Simulation summary

Compound; Symmetry; Case; Theory; Remark; Result
Zn(N3)2; P21/c; P_{N} defect, 4e site (0.41, 0.57, 0.82), in equilibrium with the decomposition products of the host; r²SCAN+rVV10 with HSE06 band edges; -; "charge-state +1 formation energy (E_F at the VB maximum) 2.52 eV; charge-state 0 formation energy (E_F at the VB maximum) 3.86 eV; charge-state -1 formation energy (E_F at the VB maximum) 6.54 eV; charge-state -2 formation energy (E_F at the VB maximum) 10.20 eV"
silver aluminum selenide AgAl5Se8; P-42m; (100)-oriented surface, outermost layer a half layer of AgAl2, subsurface 2 Se; r²SCAN+rVV10; -; surface energy σ 0.51 J/m2
Mg2Si2AsP3; C2; vanadium replacing Mg; HSE06; -; "(+/0) donor level above the valence band 0.79 eV; donor ionization energy (+/0) 1.14 eV"
orthorhombic Y2TiO5; Pnma; Ti_{i} defect; DD-RSH-CAM; further charges may be stable; "(+/0) donor level above the valence band 6.71 eV; donor ionization energy (+/0) 0.20 eV"